α-cristobalite SiO2(101) with 4.9 F per nm², ligand transfer F* + AlF(CH3)2 → CH3* + AlF2(CH3), which hands CH3 to a top Si atom (originally bonded to 3 O and 1 F), 1.63 nm² cell by r2SCAN+rVV10 (remark: this method missed its lab check on barriers; a higher saddle may lie on the way) => forward activation barrier starting from the adsorbed reactant 0.85 eV, transition-state energy relative to the separated reactants 0.23 eV, Ea,reverse relative to an intermediate 1.58 eV, effective activation energy Ea,eff (largest uphill climb from any state to a later one, desorption included) 0.85 eV